According to r2SCAN ΔSCF on r2SCAN+rVV10 geometries, a surface In atom (bonded to 5 O, and to Cl of the adsorbate; 1.3 Å below the adsorbate-free surface's top heavy atom) beside intact adsorbed MoO2Cl2 on bare bixbyite In2O3(111) (coverage 0.56 per nm²) (remark: its lab check passed, but had no case like this; its calibration, in a metal, may not carry over; at best metastable, as a reacted form is lower) has an In 3d5/2 binding energy (referenced to the vacuum level of the adsorbate-free surface, calibrated to one measured line) of 449.90 eV.
According to HSE06 ΔSCF on r2SCAN+rVV10 geometries, a surface In atom (bonded to 3 P, and to Cl of the adsorbate; 0.5 Å below the adsorbate-free surface's top heavy atom) beside intact adsorbed SiMe3Cl on bare InP (110) substrate (adsorption density 0.68 nm⁻²) (remark: its lab check passed, but had no case like this; its calibration, in a metal, may not carry over) has an In 3d5/2 binding energy (referenced to the vacuum level of the adsorbate-free surface, calibrated to one measured line) of 449.44 eV.